formula	space group	theory	result	experiment
Sc2NBr2	P-3m1	r2SCAN+rVV10	density 4.64 g/cm³; energy above competing phases 7 meV/atom; cohesive energy 5.20 eV/atom; states at Fermi level 0.33 per eV per atom	-
RbNaSe2	P63/mmc	r2SCAN+rVV10	density 3.42 g/cm³; energy above competing phases 56 meV/atom; cohesive energy 2.86 eV/atom	-
orthorhombic Ag2Cd5In4Se12	I222	r2SCAN+rVV10	density 5.58 g/cm³; energy above competing phases 5 meV/atom; cohesive energy 3.07 eV/atom	-
Cs2NaSbF6	Fm-3m	r2SCAN+rVV10	density 4.78 g/cm³; energy above competing phases 60 meV/atom; cohesive energy 3.93 eV/atom	-
rhombohedral Li2Ti2CO2	R-3m	r2SCAN	density 4.04 g/cm³; energy above competing phases 28 meV/atom; cohesive energy 5.65 eV/atom; states at Fermi level 0.28 per eV per atom	-
cubic ZrCu2Be	Fm-3m	PBE	density 6.77 g/cm³; energy above competing phases 124 meV/atom; cohesive energy 4.34 eV/atom; states at Fermi level 0.33 per eV per atom	-
AcPt	Pnma	r2SCAN	density 12.59 g/cm³; energy above competing phases 38 meV/atom; cohesive energy 5.84 eV/atom; states at Fermi level 0.51 per eV per atom	-
hexagonal Rb2Ga12Se13	P-6	r2SCAN+rVV10	density 4.21 g/cm³; energy above competing phases 32 meV/atom; cohesive energy 3.47 eV/atom	-
rhombohedral Y2CCl	R-3m	r2SCAN	density 4.81 g/cm³; energy above competing phases 1 meV/atom; cohesive energy 5.62 eV/atom; states at Fermi level 0.37 per eV per atom	-
SrTc2Si2	I4/mmm	r2SCAN	density 6.06 g/cm³; cohesive energy 5.16 eV/atom; states at Fermi level 0.511 per eV per atom	-
cubic Rb2NaYCl6	Fm-3m	r2SCAN+rVV10	density 2.81 g/cm³; energy above competing phases 15 meV/atom; cohesive energy 3.98 eV/atom	-
cubic LiCd	Pm-3m	r2SCAN	density 5.56 g/cm³; energy above competing phases 20 meV/atom; cohesive energy 1.57 eV/atom; states at Fermi level 0.30 per eV per atom	-
hexagonal SnTaS2	P63/mmc	r2SCAN	density 7.18 g/cm³; cohesive energy 5.23 eV/atom; states at Fermi level 0.25 per eV per atom	density 7.31 g/cm³ (density from cell, neutron powder diffraction)
Zr2Ir	I4/mcm	LDA	density 10.80 g/cm³; states at Fermi level 1.27 per eV per atom	-
monoclinic LiSc2Be8P8	C2/m	r2SCAN	density 2.47 g/cm³; energy above competing phases 24 meV/atom; cohesive energy 4.20 eV/atom; states at Fermi level 0.15 per eV per atom	-
rhombohedral AgScTe2	R-3m	r2SCAN+rVV10	density 6.41 g/cm³; energy above competing phases 62 meV/atom; cohesive energy 3.97 eV/atom	-
rhombohedral RbNaNb2O6	R3	r2SCAN+rVV10	density 5.04 g/cm³; energy above competing phases 21 meV/atom; cohesive energy 6.01 eV/atom	-
orthorhombic SnTe	Cmcm	r2SCAN+rVV10	density 6.46 g/cm³; energy above competing phases 26 meV/atom; cohesive energy 3.24 eV/atom	SnTe (Fm-3m): cohesive energy 568 kJ/mol, or 2.94 eV per atom (heats of formation); SnTe (cubic, Fm-3m): density 6.5 g/cm³ (298 K)
orthorhombic TlAgSe	Cmce	r2SCAN+rVV10	density 8.67 g/cm³; energy above competing phases 5 meV/atom; cohesive energy 3.04 eV/atom	TlAgSe (TiNiSi type, Pnma): density 8.93 g/cm³ (X-ray diffraction)
YbNi2Al3	P6/mmm	r2SCAN	density 6.58 g/cm³; energy above competing phases 47 meV/atom; cohesive energy 4.25 eV/atom; states at Fermi level 1.03 per eV per atom	-
O2-LiCoO2	P63mc	r2SCAN+U	density 5.06 g/cm³; energy above competing phases 22 meV/atom	LiCoO2 (layered, R-3m): density 5.1 g/cm³ (theoretical density)
orthorhombic CsGaOCl2	Pbcm	r2SCAN	density 3.61 g/cm³; energy above competing phases 54 meV/atom; cohesive energy 3.75 eV/atom	-
tetragonal CsRuPt3P2	P4/nmm	PBEsol	density 10.48 g/cm³; states at Fermi level 0.36 per eV per atom	-
monoclinic PbBeGeO4	Cc	PBEsol	density 6.41 g/cm³	-